DFT results

SnO2 (tin(IV) oxide) (P3221) by r²SCAN => second-order elastic constant C11 16.61 GPa, second-order elastic constant C12 13.40 GPa, second-order elastic constant C13 8.03 GPa, second-order elastic constant C33 46.01 GPa, second-order elastic constant C44 2.00 GPa
RhCuAl2 (P4mm) by PET-OMat-S (machine-learned potential) => second-order elastic constant C11 122.6 GPa, second-order elastic constant C12 160.9 GPa, second-order elastic constant C13 100.9 GPa, second-order elastic constant C33 249.4 GPa, second-order elastic constant C44 84.77 GPa
PbS (F-43m) by PET-OMat-S (machine-learned potential) (remark: doubtful: the cell is unstable against strain in DFT) => second-order elastic constant C11 37.87 GPa, second-order elastic constant C12 35.81 GPa, second-order elastic constant C44 -3.41 GPa
TiCu (P-6m2) by MACE-MPA-0 (machine-learned potential) => second-order elastic constant C11 128.9 GPa, second-order elastic constant C12 153.9 GPa, second-order elastic constant C13 86.10 GPa, second-order elastic constant C33 188.0 GPa, second-order elastic constant C44 23.05 GPa
Ti3NiSi8 (Pm-3m) by MACE-MPA-0 (machine-learned potential) => second-order elastic constant C11 83.80 GPa, second-order elastic constant C12 86.29 GPa, second-order elastic constant C44 22.67 GPa
NiPt (Pm-3m) by GGA-PBE (remark: doubtful: the cell is unstable against strain in DFT) => second-order elastic constant C11 173.2 GPa, second-order elastic constant C12 240.2 GPa, second-order elastic constant C44 131.5 GPa
Ag (metallic silver) (Im-3m) by GFN1-xTB (tight binding) => second-order elastic constant C11 98.08 GPa, second-order elastic constant C12 115.1 GPa, second-order elastic constant C44 45.96 GPa
RuFe2Pt (P4/mmm) by MACE-MPA-0 (machine-learned potential) (remark: not the ground state) => second-order elastic constant C11 165.7 GPa, second-order elastic constant C12 242.4 GPa, second-order elastic constant C13 170.4 GPa, second-order elastic constant C33 254.0 GPa, second-order elastic constant C44 113.3 GPa
In (indium metal) (P6/mmm) by PET-OMAD-S (machine-learned potential) => second-order elastic constant C11 70.12 GPa, second-order elastic constant C12 43.12 GPa, second-order elastic constant C13 14.08 GPa, second-order elastic constant C33 93.85 GPa, second-order elastic constant C44 -11.70 GPa
L21 Ni2MnGa by PET-OMat-S (machine-learned potential) => second-order elastic constant C11 148.3 GPa, second-order elastic constant C12 165.4 GPa, second-order elastic constant C44 114.3 GPa [experiment: C11 152 GPa (L2_1), C12 143 GPa (L2_1 austenite, single crystal, 300 K, near-stoichiometric, ultrasound), C44 103 GPa (L2_1 austenite, single crystal, 300 K, near-stoichiometric, ultrasound)]
PbGeP2 (P3m1) by PBE+D3(BJ) (remark: doubtful: the cell is unstable against strain in DFT) => second-order elastic constant C11 89.58 GPa, second-order elastic constant C12 25.09 GPa, second-order elastic constant C13 6.77 GPa, second-order elastic constant C33 38.43 GPa, second-order elastic constant C44 -7.88 GPa
Cd2AsCl (P3m1) by PBE+D3(BJ) (remark: doubtful: the k-mesh, or the interpolation on it, may be too coarse) => second-order elastic constant C11 52.96 GPa, second-order elastic constant C12 53.14 GPa
CdSiN2 (P3m1), on the lattice of ZnSiN2 by SevenNet-l3i5 (machine-learned potential) => second-order elastic constant C11 299.6 GPa, second-order elastic constant C12 236.1 GPa, second-order elastic constant C13 319.2 GPa, second-order elastic constant C33 652.9 GPa, second-order elastic constant C44 -17.99 GPa
Mg4SnSiO8 (P3m1) by rigid-ion Morse (force field) => second-order elastic constant C11 108.0 GPa, second-order elastic constant C12 92.37 GPa, second-order elastic constant C13 61.84 GPa, second-order elastic constant C33 263.4 GPa, second-order elastic constant C44 20.96 GPa
K2WF4Cl2 (P4/mmm) by MACE-MPA-0 (machine-learned potential) => second-order elastic constant C11 81.53 GPa, second-order elastic constant C12 9.23 GPa, second-order elastic constant C13 11.22 GPa, second-order elastic constant C33 58.58 GPa, second-order elastic constant C44 3.27 GPa
Nb3Si (Pm-3m) by MACE-MPA-0 (machine-learned potential) (remark: doubtful: the cell is unstable against strain in DFT) => second-order elastic constant C11 193.5 GPa, second-order elastic constant C12 238.3 GPa, second-order elastic constant C44 63.09 GPa